DFT results

r2SCAN meta-GGA run on HfSnO4 (I-4m2), +0.8% biaxial strain in the (110) plane finished: unit-cell parameter a = 3.956 Å, unit-cell parameter c = 10.67 Å, ρ_calc = 7.186 g/cc, mean nearest-neighbour distance = 2.050 Å, shortest Hf–neighbor distance in the first coordination shell = 2.053 Å, maximum distance from Hf to its first-shell neighbors = 2.139 Å